{"formula": "amorphous form of Ga₂O₃", "case": "O atom (neighbours Ga at 1.80 Å (which has 4 O), Ga at 1.89 Å (4 O), Ga at 2.22 Å (4 O); 2.21 Å from the defect) at an O vacancy (charge +1; the missing O was bonded to 3 Ga; nearest metals Ga at 1.5 Å, Ga at 1.8 Å, Ga at 2.3 Å, Ga at 3.2 Å and Ga at 3.3 Å)", "xc": "HSE06 on r²SCAN geometries", "remark": "not checked against measurements; a learned potential made the glass; this form is never the stable one in HSE06", "¹⁷O isotropic hyperfine coupling constant [MHz]": -54.8, "oxygen-17 principal hyperfine parameter A of smallest magnitude [MHz]": -43.3, "intermediate-magnitude principal value of the ¹⁷O hyperfine tensor [MHz]": -43.7, "principal ¹⁷O HFCC (largest in magnitude) [MHz]": -77.3}
{"formula": "monoclinic HfO₂", "sg": "P2₁/c", "case": "Cu substituting for Hf, charge -1, spin 1, about C1 symmetry, nucleus: Hf with 7 O at 2.04 to 2.24 Å, 3.08 Å from the atom with the most spin", "xc": "PBEsol on HSE06 geometries", "remark": "the ground state is unsure", "net unpaired spin inside the atomic Voronoi polyhedron [electrons]": -0.002}
{"formula": "a-Al₂O₃ slab with 7.2 surface OH per nm²", "case": "reaction Mo(CO)6 → Mo(CO)5* + CO at a full inhibitor layer of isopropanol (bound by iPrOH + OH* → C3H7O* + H2O; 3.6 per nm²), 1.11 nm² cell", "xc": "ωB97M-V//r²SCAN+rVV10", "remark": "not checked against measurements; a surface atom is drawn up, over an unknown barrier; from a constrained structure, not a true saddle; one patch of a glass that a learned potential made; the slab has a lower form", "apparent activation energy relative to the separated reactants [eV]": 4.01, "activation barrier relative to the adsorbed state [eV]": 4.59}
{"formula": "the gas-phase dissociative electron attachment e⁻ + CF3CH2OCF2CHF2 → CHF2CF2OCHCF3 + H⁻", "case": "parent molecule: 1,1,2,2-tetrafluoroethyl 2,2,2-trifluoroethyl ether", "xc": "ωB97M-V//ωB97X-D3(BJ)", "remark": "not checked against measurements", "thermochemical threshold Eth(0 K) [eV]": 3.47}